DFT results

[BLYP] trigonal W2TaSi2C5 (No. 156): DOS within ~0.2 eV of EF = 0.318 states/eV per atom
[r2SCAN meta-GGA] tetragonal Ta2CrIr (No. 123), -2.4% biaxial strain in the (001) plane: volume = 15 A^3/atom
[r2SCAN-L] orthorhombic Na2CdSiS2Se2 (No. 42): average electron effective mass = 0.25 m0
[r2SCAN meta-GGA] rhombohedral Gd6TeO12 (No. 148): average electron effective mass = 0.68 m0
[optPBE-vdW] trigonal Ga3AlP2Sb2 (No. 156), +1% uniaxial strain along [11-20]: volume = 26 A^3/atom
[HSE06 hybrid DFT] orthorhombic TaZr2Mn (No. 71) (remark: without LO-TO splitting): ω_max(Γ) = 283 cm⁻¹
[RPA@r2SCAN] rhombohedral MoPd4 (No. 166): formation energy = 0.0 eV atom⁻¹
[r2SCAN meta-GGA] rhombohedral Nb2V3Fe (No. 166), -3% biaxial strain in the (0001) plane: out-of-plane strain ε⊥ for the (0001) orientation = 3.293 %
[PET-OMat-S (machine-learned potential)] orthorhombic Ta6AgAu3 (No. 38): Voigt–Reuss–Hill shear modulus = 62.70 GPa, Hill-averaged Young's modulus = 168.4 GPa, maximum phonon frequency at Γ (simulation cell) = 176.6 cm⁻¹, mixing energy relative to Ta3Au2 and Ta3Ag2 in the I4/mmm structure = -2.930 meV atom⁻¹, Poisson's ratio (Voigt–Reuss–Hill average) = 0.343, speed of sound (longitudinal, polycrystalline) = 3.974 km/s
[PET-OMAD-S (machine-learned potential)] InGaS2 (Pmn21): Voigt–Reuss–Hill shear modulus = 21.44 GPa, Hill-averaged Young's modulus = 52.15 GPa, Poisson's ratio (Voigt–Reuss–Hill average) = 0.216, speed of sound (longitudinal, polycrystalline) = 3.499 km/s, speed of sound (shear waves, polycrystal) = 2.106 km/s, Debye temperature from elastic wave velocities = 250.0 K
[PBEsol0] monoclinic Mg2BeS3 (No. 9), +4.5% shear strain between [010] and [001]: theoretical minimum direct band gap = 5.178 eV
[PET-OMat-S (machine-learned potential)] ZnSe (Pmmn): isotropic average of the lattice thermal conductivity tensor at 300 K = 3.485 W m-1 K-1, Tr(κL)/3 at 300 K with zero isotopic mass variance = 3.539 W m-1 K-1; vs measured: ZnSe (cubic, F-43m): thermal conductivity = 18 W/(m K) (single crystal)